Simulation summary

PBEsol on r²SCAN geometries run on TiN(001)–amorphous ZrO2–TiN(001) junction with O added at an areal density of 5.2 nm⁻², F on O's site (1.9 Å into the amorphous ZrO2 from the electrode's outer plane; nearest its centre are F at 0.0 Å, Ti at 2.1 Å and Zr at 2.2 Å) in a stack (remark: atoms' shifts narrowly missed their lab check; one small model of the interface) finished: mean initial-state Ti 2p core-level shift (CLS) in binding energy due to the defect for 2 atoms at 3.5 Å from its centre = 0.05 eV
PBEsol on r²SCAN geometries run on stack of HfO2 (monoclinic, (010) orientation) between TiN(001) electrodes with its oxygen content raised by 3.7 atoms/nm², Ti vacancy (in the electrode's outer plane; nearest its centre are Ti at 1.8 Å, O at 2.0 Å and N at 2.1 Å) in a stack (remark: atoms' shifts narrowly missed their lab check; one small model of the interface; includes a wider rearrangement of the stack; atoms move off their sites) finished: initial-state Ti 2p BE with the defect minus that without it, for one atom 2.8 Å from the defect center = 0.14 eV, initial-state Ti 2p BE shift due to the defect for the atom with the lower of 2 distinct values 2.9 Å from its center = -0.22 eV, change in Ti 2p binding energy on introducing the defect (initial-state model, single atom, higher in value of 2 kinds of site 2.9 Å from the defect centre) = 0.07 eV, mean initial-state Ti 2p core-level shift (CLS) in binding energy due to the defect for 2 atoms at 3.0 Å from its centre = 0.16 eV, initial-state Ti 2p BE shift due to the defect for the atom with the lower of 2 distinct values 3.1 Å from its center = -0.05 eV, change in Ti 2p binding energy on introducing the defect (initial-state model, single atom, higher in value of 2 kinds of site 3.1 Å from the defect centre) = 0.08 eV